| formula | system | functional | remark | result |
|---|---|---|---|---|
| InGaZnO4 in the amorphous state | reaction Zn-O + CH3OH → Zn-OCH3 + H-O of one molecule with one Zn-O bond, one representative 1.99 Å bond forming angles of 101°, 105° and 132° at O, with 5 O ligands on the attacked Zn and 3 Zn and 1 Ga on the leaving O | r²SCAN+rVV10 | a learned potential made the glass | calculated gap of the cell at Γ (before the molecule comes) 1.49 eV; calculated gap of the cell at Γ (with the molecule beside it, before it reacts) 1.49 eV; calculated gap of the cell at Γ (in the product) 1.24 eV |
| Zn2SiO4 in the amorphous state | reaction Zn-O + NH3 → Zn-NH2 + H-O of one molecule with one Zn-O bond, one 2.01 Å site chosen for low transition-state and product energies, attacked Zn having 4 O nearest neighbours, leaving O having 1 Si and 2 Zn, at angles of 94° and 143° to the bond | PBE0-D3(BJ) on r²SCAN+rVV10 geometries | a learned potential made the glass; leaves out any barrier to the bond's final parting | calculated gap of the cell at Γ (at the transition state) 4.83 eV |
| HfSiO4 in the amorphous state | reaction Si-O + CH3OH → Si-OCH3 + H-O of one molecule with one Si-O bond, one representative bond, r = 1.63 Å, attacked atom Si (neighbors O ×4), leaving atom O (neighbors Si ×1, Hf ×1, bond angle 137°) | PBE0-D3(BJ) on r²SCAN+rVV10 geometries | a learned potential made the glass; the attacked bond doesn't fully break | calculated gap of the cell at Γ (in the product) 6.56 eV |